At the HSE06 + spin-orbit coupling level, Sr2Ca2As2O (I4/mmm) shows an intrinsic electron or hole concentration at 900 K of 1.6e+15 per cm³. According to r²SCAN + spin-orbit coupling, Sn4GeSe5 (I4) (remark: The undoped crystal's own electrons and holes change the coefficient by 10 μV/K or more up to 10¹⁹ per cm³ at 600 K and up to 10²⁰ at 900 K, and the second set's often at heavier doping and lower temperature too. Those values hang on the gap, and on giving electrons and holes the same relaxation time. r2SCAN usually makes a gap too narrow. HSE06 gives these bands a gap of 0.34 eV) has an intrinsic electron or hole concentration at 300 K of 7.4e+16 per cm³, an intrinsic electron or hole concentration at 600 K of 3.2e+18 per cm³ and an intrinsic electron or hole concentration at 900 K of 1.7e+19 per cm³. According to r²SCAN + spin-orbit coupling, ScTaS4 (P2/m) (remark: The undoped crystal's own electrons and holes change the coefficient by 10 μV/K or more up to 10¹⁸ per cm³ at 300 K, up to 10¹⁹ at 600 K and up to 10²⁰ at 900 K, and the second set's often at heavier doping and lower temperature too. Those values, of which some even have their sign reversed, hang on the gap, and on giving electrons and holes the same relaxation time. r2SCAN usually makes a gap too narrow. HSE06 gives these bands a gap of 0.70 eV) has an intrinsic electron or hole concentration at 300 K of 9.7e+16 per cm³, an intrinsic electron or hole concentration at 600 K of 6.3e+18 per cm³ and an intrinsic electron or hole concentration at 900 K of 3.3e+19 per cm³. At the r²SCAN + spin-orbit coupling level, TiGeTe4 (Cmc21) (remark: The undoped crystal's own electrons and holes change the coefficient by 10 μV/K or more up to 10¹⁸ per cm³ at 300 K, up to 10¹⁹ at 600 K and up to 10²⁰ at 900 K, and the second set's often at heavier doping and lower temperature too. Those values hang on the gap, and on giving electrons and holes the same relaxation time. r2SCAN usually makes a gap too narrow. HSE06 gives these bands a gap of 0.61 eV) shows an intrinsic electron or hole concentration at 300 K of 1.6e+17 per cm³, an intrinsic electron or hole concentration at 600 K of 6.6e+18 per cm³ and an intrinsic electron or hole concentration at 900 K of 3.5e+19 per cm³. At the HSE06 + spin-orbit coupling level, TeS₂ (#5) shows an intrinsic electron or hole concentration at 900 K of 2.3e+15 per cm³. According to r²SCAN + spin-orbit coupling, Mo₃CsSe₃ (#176) (remark: The undoped crystal's own electrons and holes change the coefficient by 10 μV/K or more up to 10²⁰ per cm³ at 300 K, up to 10²⁰ at 600 K and up to 10²⁰ at 900 K, and the second set's often at heavier doping and lower temperature too. Those values, of which some even have their sign reversed, hang on the gap, and on giving electrons and holes the same relaxation time. r2SCAN usually makes a gap too narrow. HSE06 gives these bands a gap of 0.02 eV) has an intrinsic electron or hole concentration at 300 K of 3.7e+19 per cm³, an intrinsic electron or hole concentration at 600 K of 6.2e+19 per cm³ and an intrinsic electron or hole concentration at 900 K of 1e+20 per cm³. At the HSE06 + spin-orbit coupling level, Si2Te (Cmcm) shows an intrinsic electron or hole concentration at 300 K of 5e+18 per cm³, an intrinsic electron or hole concentration at 600 K of 2.1e+19 per cm³ and an intrinsic electron or hole concentration at 900 K of 4.5e+19 per cm³. At the r²SCAN + spin-orbit coupling level, Ta₂MgN₄ (#63) (remark: The undoped crystal's own electrons and holes change the coefficient by 10 μV/K or more up to 10¹⁸ per cm³ at 900 K, and the second set's often at heavier doping and lower temperature too. Those values hang on the gap, and on giving electrons and holes the same relaxation time. r2SCAN usually makes a gap too narrow. HSE06 gives these bands a gap of 1.29 eV) shows an intrinsic electron or hole concentration at 600 K of 2.5e+16 per cm³ and an intrinsic electron or hole concentration at 900 K of 7.1e+17 per cm³. At the r²SCAN + spin-orbit coupling level, NbNaS₂ (#194) (remark: The undoped crystal's own electrons and holes change the coefficient by 10 μV/K or more up to 10¹⁹ per cm³ at 900 K, and the second set's often at heavier doping and lower temperature too. Those values hang on the gap, and on giving electrons and holes the same relaxation time. r2SCAN usually makes a gap too narrow. HSE06 gives these bands a gap of 1.12 eV) shows an intrinsic electron or hole concentration at 600 K of 4.6e+16 per cm³ and an intrinsic electron or hole concentration at 900 K of 1.2e+18 per cm³. According to r²SCAN + spin-orbit coupling, NbIrGe (Pnma) (remark: The undoped crystal's own electrons and holes change the coefficient by 10 μV/K or more up to 10²¹ per cm³ at 300 K, up to 10²¹ at 600 K and up to 10²¹ at 900 K, and the second set's often at heavier doping and lower temperature too. Those values, of which some even have their sign reversed, hang on the overlap, and on giving electrons and holes the same relaxation time) has an intrinsic electron or hole concentration at 300 K of 6e+20 per cm³, an intrinsic electron or hole concentration at 600 K of 7.6e+20 per cm³ and an intrinsic electron or hole concentration at 900 K of 1e+21 per cm³. According to r²SCAN + spin-orbit coupling, Ca2AgSi3 (Fmmm) (remark: The undoped crystal's own electrons and holes change the coefficient by 10 μV/K or more up to 10²¹ per cm³ at 300 K, up to 10²¹ at 600 K and up to 10²¹ at 900 K, and the second set's often at heavier doping and lower temperature too. Those values, of which some even have their sign reversed, hang on the overlap, and on giving electrons and holes the same relaxation time. r2SCAN can close a real gap. HSE06 gives these bands no gap) has an intrinsic electron or hole concentration at 300 K of 7.8e+20 per cm³, an intrinsic electron or hole concentration at 600 K of 8.1e+20 per cm³ and an intrinsic electron or hole concentration at 900 K of 8.7e+20 per cm³. According to HSE06 + spin-orbit coupling, Ag2CdSiTe4 (I-42m) has an intrinsic electron or hole concentration at 600 K of 1.5e+15 per cm³ and an intrinsic electron or hole concentration at 900 K of 7.2e+16 per cm³. According to HSE06 + spin-orbit coupling, TlBSe₃ (#9) has an intrinsic electron or hole concentration at 900 K of 5.5e+15 per cm³. According to HSE06 + spin-orbit coupling, Bi3O2Se3 (I4/mmm) has an intrinsic electron or hole concentration at 300 K of 2e+16 per cm³, an intrinsic electron or hole concentration at 600 K of 2e+18 per cm³ and an intrinsic electron or hole concentration at 900 K of 1.2e+19 per cm³. According to r²SCAN + spin-orbit coupling, GeIr₂Se₅ (#10) (remark: The undoped crystal's own electrons and holes change the coefficient by 10 μV/K or more up to 10¹⁸ per cm³ at 600 K and up to 10¹⁹ at 900 K, and the second set's often at heavier doping and lower temperature too. Those values, of which some even have their sign reversed, hang on the gap, and on giving electrons and holes the same relaxation time. r2SCAN usually makes a gap too narrow. HSE06 gives these bands a gap of 1.30 eV) has an intrinsic electron or hole concentration at 600 K of 1.2e+17 per cm³ and an intrinsic electron or hole concentration at 900 K of 2.8e+18 per cm³. According to r²SCAN + spin-orbit coupling, Sn₂Pd₂NbY (#31) (remark: The undoped crystal's own electrons and holes change the coefficient by 10 μV/K or more up to 10¹⁹ per cm³ at 600 K and up to 10²⁰ at 900 K, and the second set's often at heavier doping and lower temperature too. Those values, of which some even have their sign reversed, hang on the gap, and on giving electrons and holes the same relaxation time. HSE06 gives these bands a gap of 0.54 eV) has an intrinsic electron or hole concentration at 300 K of 9.8e+15 per cm³, an intrinsic electron or hole concentration at 600 K of 2.4e+18 per cm³ and an intrinsic electron or hole concentration at 900 K of 2.1e+19 per cm³.